Simulation summary

- molybdenite (MoS2) (space group P63/mmc), point defect Se_S, 2H polytype, at the measured lattice, charge 0, atom: Mo with 5 S at 2.40 Å and 1 Se at 2.52 Å, 2.5 Å from the defect: r2SCAN ΔSCF (remark: such values missed their lab check, which had only other elements) Mo 3d binding energy shift with respect to the pristine bulk -0.07 eV, initial-state contribution to the Mo 3d core-level shift relative to the perfect crystal -0.06 eV, final-state term of the Mo 3d CLS (referenced to the defect-free bulk) -0.01 eV